{"compound": "stack of monoclinic HfO2(010) between W(110) electrodes", "method": "DFT (PBEsol)", "remark": "one small model of the interface", "sheet density of Bader electrons gained by the electrode [per nm²]": -1.76}